We ran DFT (PBEsol) on a neutral Se vacancy (site 2 of 2) in ScSe (P63/mmc) (32-atom cell) and found that its density of states within about 0.4 eV of the Fermi level is 0.500 states/eV per atom. When Sb at the Pd position (site 1 of 2) in NiPd$_3$Se$_4$ (P4$_2$/m, #84) (1 in 12) is calculated with DFT (r2SCAN), the density of states within about 0.4 eV of the Fermi level is 0.224 states/eV per atom. When Ta2GaC (R3m) is calculated with DFT (LDA), the density of states within about 0.4 eV of the Fermi level is 0.321 states/eV per atom. When Ge at the As position in ZrHfAs$_2$S$_2$ (C2, #5) (1 in 10) is calculated with HISS, the density of states within about 0.4 eV of the Fermi level is 0.128 states/eV per atom. When Li at the Au position in AuNi$_4$Tm (F$\bar{4}$3m, #216) (1 in 4) is calculated with hybrid DFT (HSE06) (remark: doubtful: the cells may be in different spin or electronic states, so their differences needn't come from the stated change), the density of states within about 0.4 eV of the Fermi level is 0.415 states/eV per atom, the spin polarisation near the Fermi level is -51.12 %, the net spin moment of the cell is 13.96 μB and the largest spin moment on one atom is 1.870 μB. We ran DFT (r2SCAN) on Ni$_2$Co$_7$Fe (P$\bar{1}$, #2) and found that its density of states within about 0.4 eV of the Fermi level is 0.858 states/eV per atom, its spin polarisation near the Fermi level is -70.19 % and its largest spin moment on one atom is 2.959 μB. We ran DFT (PBEsol) on Sb at the Mn position in θ-manganese mononitride (I4/mmm, #139) (1 in 16) and found that its density of states within about 0.4 eV of the Fermi level is 0.538 states/eV per atom, its spin polarisation near the Fermi level is 1.26 %, its net spin moment of the cell is 2.896 μB and its largest spin moment on one atom is 2.862 μB. When Al at the Zn position in ZnRu$_2$La$_6$ (C2/m, #12) (1 in 4) is calculated with DFT (PBEsol), the density of states within about 0.4 eV of the Fermi level is 0.976 states/eV per atom. When Au at the Ag position (next to 12 Ag) in Ag$_5$Zr (C2/m, #12) (1 in 30) is calculated with DFT (r2SCAN), the density of states within about 0.4 eV of the Fermi level is 0.426 states/eV per atom. We ran DFT (PBEsol) on P at the S position in α-nickel(II) sulfide (under -1.5% of biaxial strain in the (0001) plane, 5.56% P) and found that its density of states within about 0.4 eV of the Fermi level is 0.671 states/eV per atom. When PdNi$_{15}$Zr$_8$Sb$_8$ (P3m1, #156) is calculated with DFT (r2SCAN), the density of states within about 0.4 eV of the Fermi level is 0.589 states/eV per atom. When Cu at the Au position (site 1 of 2) in Au$_4$LaBa (I$\bar{4}$m2, #119) (1 in 20) is calculated with DFT (r2SCAN), the density of states within about 0.4 eV of the Fermi level is 0.503 states/eV per atom. When a neutral Ta-on-Mo antisite (site 3 of 5) in TaMo10 (C2/m) (33-atom cell) is calculated with r2SCAN+D3(BJ)-ATM, the density of states within about 0.4 eV of the Fermi level is 0.515 states/eV per atom. When Al$_4$Ir$_5$Ta (P4/mmm, #123) is calculated with MS-B86bl, the density of states within about 0.4 eV of the Fermi level is 0.205 states/eV per atom. We ran hybrid DFT (HSE06) on neutral antisite Zr on the Nb sublattice in NbZr$_2$ (P4/nmm, #129) (24-atom cell) and found that its density of states within about 0.4 eV of the Fermi level is 1.164 states/eV per atom. We ran r2SCAN+rVV10 on a neutral Ru vacancy defect (site 1 of 2) in Ru$_3$Sr$_2$O$_8$ (C2/m, #12) (26-atom cell) and found that its density of states within about 0.4 eV of the Fermi level is 0.345 states/eV per atom, its spin polarisation near the Fermi level is 31.35 %, its net spin moment of the cell is 8.001 μB and its largest spin moment on one atom is 1.743 μB.